DFT results

A neutral Nb-on-W antisite in WNbO4 [P-6m2] (24-atom cell) was studied in PBE+D3(BJ), where its average outward breathing displacement of the defect's nearest neighbours equals 0.029 Å and its maximum atomic displacement in the host lattice equals 0.042 Å.